First-principles data

Formula & Space group & Case & Functional & Remark & top zone-centre optical mode [1/cm] \\
\hline
EuMgZnAl & F-43m & at 1.5 GPa & LDA+U & without LO-TO splitting & 249 \\
Al$_2$Tl$_2$SSe$_3$ & P3m1, No. 156 & - & HSE06 & without LO-TO splitting & 398 \\
I$_8$BrCl$_3$ & P1, No. 1 & -1.5% (100) biaxial strain & r2SCAN+D3(BJ) & without LO-TO splitting & 313 \\
SrYPt$_2$Ga$_2$ & P$\bar{3}$m1, No. 164 & - & MACE-MPA-0 (machine-learned potential) & without LO-TO splitting & 180 \\